Simulation summary

formula, case, functional, remark, barrier to hop into a neighbouring Nb vacancy [eV]
Si_Nb substitutional defect in amorphous Ni60Nb40, mean over sites, DFT-r2SCAN, not checked against measurements; a learned potential made the glass; only 1 site gave a value; sites were chosen for an easy hop of the host's atom, 0.19